Calculated properties

- ZnIn2TiO6 (R3), ε = -4.5% along [0001], all other strain components zero: r²SCAN mean distance to the closest neighbouring atom 1.966 Å, min. Zn–1NN distance 1.980 Å, longest center-to-vertex distance in the Zn coordination polyhedron 1.980 Å
- TiSiC2 (P3m1), ε = -3% along [0001], all other strain components zero: HSE06 mean distance to the closest neighbouring atom 1.895 Å, min. Ti–1NN distance 1.943 Å, longest center-to-vertex distance in the Ti coordination polyhedron 2.081 Å
- In3Al2As5 (I-4m2), on the lattice of In3Al2P5: HSE06 mean distance to the closest neighbouring atom 2.465 Å, mean distance d_avg of the 4 nearest atoms from the As site 2.482 Å
- Co8N (Fm-3m), lattice parameters set to Mn8N values: r²SCAN mean distance to the closest neighbouring atom 2.174 Å, d_avg (Co site to first-shell neighbours) 2.594 Å
- CaMg2Se3 (Immm), lattice parameters set to CaMg2S3 values: PBEsol mean distance to the closest neighbouring atom 2.614 Å, mean distance d_avg of the 6 nearest atoms from the Se site 2.674 Å
- Ga4NP2Sb (R3m), lattice parameters set to Ga4NP2As values: r²SCAN mean distance to the closest neighbouring atom 2.204 Å, mean distance d_avg of the 4 nearest atoms from the Sb site 2.511 Å
- LiTlS (P3m1), [0001], [1-100] shear strain component = +3.38%: r²SCAN mean distance to the closest neighbouring atom 2.569 Å, min. Li–1NN distance 2.388 Å, longest center-to-vertex distance in the Li coordination polyhedron 2.390 Å
- Ga3AlNAs3 (Pm), +1% biaxial strain in the (001) plane, other dimensions held: r²SCAN mean distance to the closest neighbouring atom 2.218 Å, min. As–1NN distance 2.371 Å, longest center-to-vertex distance in the As coordination polyhedron 2.569 Å
- BiAsO4 (I41/a), -1.5% biaxial strain in the (110) plane, other dimensions held: r²SCAN mean distance to the closest neighbouring atom 1.809 Å, min. As–1NN distance 1.694 Å, longest center-to-vertex distance in the As coordination polyhedron 1.694 Å
- Hf2PtS5Se (P3m1), ε = +2% along [1-100], all other strain components zero: r2SCAN+D3(BJ) mean distance to the closest neighbouring atom 2.506 Å, min. Se–1NN distance 2.653 Å, longest center-to-vertex distance in the Se coordination polyhedron 2.671 Å
- AgTeO (P1), (001) in-plane biaxial strain of -3%, no out-of-plane cell relaxation: PBEsol mean distance to the closest neighbouring atom 2.181 Å, min. O–1NN distance 1.903 Å, longest center-to-vertex distance in the O coordination polyhedron 1.924 Å
- ScAuC2 (Amm2), lattice parameters set to ScNiC2 values: r²SCAN mean distance to the closest neighbouring atom 1.746 Å, mean distance d_avg of the 4 nearest atoms from the Au site 1.919 Å